[r2SCAN meta-GGA] K2Nb3Se6 [P63/mcm, no. 193]: theoretical density = 5.11 g/cc, ΔE vs. competing phases = 8 meV/atom, cohesive energy (E_coh) = 4.50 eV/atom, DOS at E_F = 0.40 per eV per atom
[r2SCAN+rVV10] Li3GdN2 [Ia-3, no. 206]: theoretical density = 4.75 g/cc, ΔE vs. competing phases = 9 meV/atom, cohesive energy (E_coh) = 4.04 eV/atom
[r2SCAN+rVV10] TlBiO3 [R-3, no. 148]: theoretical density = 8.33 g/cc, ΔE vs. competing phases = 166 meV/atom, cohesive energy (E_coh) = 3.62 eV/atom
[r2SCAN meta-GGA] SnSO4 [Cmcm, no. 63]: theoretical density = 3.96 g/cc, ΔE vs. competing phases = 117 meV/atom, cohesive energy (E_coh) = 4.32 eV/atom [experiment: SnSO4 (Pnma): density 4.15 g/cm³]
[r2SCAN meta-GGA] NaSn2I5 [Cmcm]: theoretical density = 4.16 g/cc, ΔE vs. competing phases = 39 meV/atom, cohesive energy (E_coh) = 2.47 eV/atom
[r2SCAN meta-GGA] NaLaTi2O6 [C2/m, no. 12]: theoretical density = 5.07 g/cc, ΔE vs. competing phases = -23 meV/atom, cohesive energy (E_coh) = 6.48 eV/atom
[r2SCAN meta-GGA] UCo2Ge2 [I4/mmm]: theoretical density = 10.39 g/cc, ΔE vs. competing phases = -89 meV/atom, cohesive energy (E_coh) = 4.94 eV/atom, DOS at E_F = 0.49 per eV per atom
[r2SCAN meta-GGA] HfTaC2 [P4/mmm, no. 123]: theoretical density = 13.59 g/cc, cohesive energy (E_coh) = 8.29 eV/atom, DOS at E_F = 0.256 per eV per atom [experiment: Ta0.5Hf0.5C (alloy, rock salt, Fm-3m): density 13.6 g/cm³ (X-ray diffraction)]
[r2SCAN meta-GGA] K3Sc2H9 [P63/m, no. 176]: theoretical density = 1.11 g/cc, ΔE vs. competing phases = 164 meV/atom, cohesive energy (E_coh) = 2.56 eV/atom
[r2SCAN meta-GGA] Ga4As3N [P-43m, no. 215]: theoretical density = 5.54 g/cc, ΔE vs. competing phases = 221 meV/atom, cohesive energy (E_coh) = 3.38 eV/atom, DOS at E_F = 0.05 per eV per atom
[r2SCAN+rVV10] MgIn2Te3 [R3m, no. 160]: theoretical density = 5.53 g/cc, ΔE vs. competing phases = 107 meV/atom, cohesive energy (E_coh) = 2.97 eV/atom, DOS at E_F = 0.24 per eV per atom
[r2SCAN meta-GGA] Na2La2AlNb2O10 [I4/mmm, no. 139]: theoretical density = 5.37 g/cc, cohesive energy (E_coh) = 6.31 eV/atom, DOS at E_F = 0.066 per eV per atom
[r2SCAN meta-GGA] Co24OsPt23 [Cmmm, no. 65]: theoretical density = 15.77 g/cc, ΔE vs. competing phases = 26 meV/atom, cohesive energy (E_coh) = 5.36 eV/atom, DOS at E_F = 0.64 per eV per atom
[r2SCAN meta-GGA] TiW2Au [P4/nmm, no. 129]: theoretical density = 15.76 g/cc, ΔE vs. competing phases = 9 meV/atom, cohesive energy (E_coh) = 6.24 eV/atom, DOS at E_F = 0.30 per eV per atom
[r2SCAN meta-GGA] K3Sr5Ge4Ta4O24 [R-3m, no. 166]: theoretical density = 6.58 g/cc, ΔE vs. competing phases = 60 meV/atom, cohesive energy (E_coh) = 5.90 eV/atom, DOS at E_F = 0.13 per eV per atom
[BEEF-vdW] CsIr2Al9 [P6/mmm, no. 191]: theoretical density = 5.25 g/cc, DOS at E_F = 0.23 per eV per atom
[HSE06 hybrid DFT] Gd7Cu16TaO32 [C2]: theoretical density = 7.59 g/cc, ΔE vs. competing phases = 36 meV/atom
[r2SCAN meta-GGA] Pd3Cu21Ag2Au10 [P4/mmm]: theoretical density = 12.82 g/cc, ΔE vs. competing phases = 18 meV/atom, cohesive energy (E_coh) = 3.78 eV/atom, DOS at E_F = 0.25 per eV per atom
[r2SCAN+rVV10] Cs3Rb12Ga(BF4)Br9Cl6 [R3m, no. 160]: theoretical density = 3.29 g/cc, cohesive energy (E_coh) = 3.48 eV/atom
[r2SCAN meta-GGA] Mg4ZrS5 [P63/mmc, no. 194]: theoretical density = 3.29 g/cc, ΔE vs. competing phases = 35 meV/atom, cohesive energy (E_coh) = 4.41 eV/atom
[r2SCAN meta-GGA] Cd15PdTe15 [Pmn21, no. 31]: theoretical density = 5.78 g/cc, ΔE vs. competing phases = 33 meV/atom, cohesive energy (E_coh) = 2.28 eV/atom
[r2SCAN meta-GGA] CsSr3Ge4 [Pmmn, no. 59]: theoretical density = 4.54 g/cc, ΔE vs. competing phases = 38 meV/atom, cohesive energy (E_coh) = 3.28 eV/atom, DOS at E_F = 0.29 per eV per atom
[r2SCAN meta-GGA] Ta2Os5GeB2 [P4/mbm, no. 127]: theoretical density = 17.99 g/cc, ΔE vs. competing phases = -20 meV/atom, cohesive energy (E_coh) = 7.67 eV/atom, DOS at E_F = 0.32 per eV per atom
[r2SCAN meta-GGA] YIr4B4 [P42/n]: theoretical density = 13.07 g/cc, ΔE vs. competing phases = -16 meV/atom, cohesive energy (E_coh) = 7.00 eV/atom, DOS at E_F = 0.24 per eV per atom
[r2SCAN meta-GGA] Mo6Os7Pt2N3 [Cm, no. 8]: theoretical density = 16.53 g/cc, ΔE vs. competing phases = 61 meV/atom, cohesive energy (E_coh) = 6.69 eV/atom, DOS at E_F = 0.45 per eV per atom
[r2SCAN meta-GGA] Ti2BO [Pmmm, no. 47]: theoretical density = 5.07 g/cc, ΔE vs. competing phases = 46 meV/atom, cohesive energy (E_coh) = 6.42 eV/atom, DOS at E_F = 0.40 per eV per atom
[r2SCAN+rVV10] Sn3Ta2NbSe3S3 [P63]: theoretical density = 7.11 g/cc, ΔE vs. competing phases = 124 meV/atom, cohesive energy (E_coh) = 5.01 eV/atom, DOS at E_F = 0.29 per eV per atom
[r2SCAN meta-GGA] CdSiAs2 [Pna21]: theoretical density = 5.02 g/cc, ΔE vs. competing phases = -44 meV/atom, cohesive energy (E_coh) = 3.07 eV/atom [experiment: CdSiAs2 (chalcopyrite, I-42d): density 5.117 g/cm³ (X-ray)]
[r2SCAN0] YMg16Si7O31F [R3m, no. 160]: theoretical density = 3.69 g/cc
[r2SCAN meta-GGA] Mg5Ag4Ga2 [Pbam]: theoretical density = 5.73 g/cc, ΔE vs. competing phases = 56 meV/atom, cohesive energy (E_coh) = 2.48 eV/atom, DOS at E_F = 0.28 per eV per atom
[r2SCAN meta-GGA] NaMgZnBeScSe5 [Pm, no. 6]: theoretical density = 4.31 g/cc, cohesive energy (E_coh) = 3.81 eV/atom
[r2SCAN meta-GGA] Ti2BN [P21/m, no. 11]: theoretical density = 4.87 g/cc, ΔE vs. competing phases = 31 meV/atom, cohesive energy (E_coh) = 6.52 eV/atom, DOS at E_F = 0.37 per eV per atom